First-principles data

Hf2PdCu2 (P4/mbm), (101) surface, 12.3 Å film; HISS; electronic DOS in a window of about ±0.2 eV centered on the Fermi energy: 0.579 states/eV per atom
Mg2YAg, thin (110)-oriented layer, about 7 Å thick, with Cd for the outermost Mg; HSE06; electronic DOS in a window of about ±0.2 eV centered on the Fermi energy: 0.553 states/eV per atom
ordered Ta0.6Nb0.4C (#71), (010) facet, 8.9 Å film; HSE06; electronic DOS in a window of about ±0.2 eV centered on the Fermi energy: 0.226 states/eV per atom
Zr2Ni2GeSb (I-42d), (110) surface, 6.3 Å film; PBEsol; electronic DOS in a window of about ±0.2 eV centered on the Fermi energy: 0.438 states/eV per atom
BaAu2Sn2 (#129); LDA (remark: doubtful); electronic DOS in a window of about ±0.2 eV centered on the Fermi energy: 0.487 states/eV per atom
Hf6Zr2N (#225), (111) facet, 5.1 Å film; r2SCAN; electronic DOS in a window of about ±0.2 eV centered on the Fermi energy: 1.346 states/eV per atom
half-Heusler TiNiSb, (110) facet, 8.3 Å film; vdW-DF-C09; electronic DOS in a window of about ±0.2 eV centered on the Fermi energy: 0.628 states/eV per atom
MgNi2P2 (#139); HSE06; electronic DOS in a window of about ±0.2 eV centered on the Fermi energy: 0.307 states/eV per atom
CaRhBi2 (P4/nmm); PBEsol; electronic DOS in a window of about ±0.2 eV centered on the Fermi energy: 0.681 states/eV per atom; Voigt–Reuss–Hill shear modulus: 24.47 GPa; Young's modulus (Voigt–Reuss–Hill average): 63.71 GPa; C11: 93.11 GPa; C12: 49.81 GPa; C13: 32.00 GPa
La2PtAs2 (#194), (10-10) facet, 15.0 Å film; GAM; electronic DOS in a window of about ±0.2 eV centered on the Fermi energy: 0.335 states/eV per atom
RhPd4Zn5 (#123), (101) facet, 11.9 Å film; r2SCAN; electronic DOS in a window of about ±0.2 eV centered on the Fermi energy: 0.309 states/eV per atom
Sc5AsSe5 (#12), (100) facet, 11.4 Å film; LDA; electronic DOS in a window of about ±0.2 eV centered on the Fermi energy: 0.561 states/eV per atom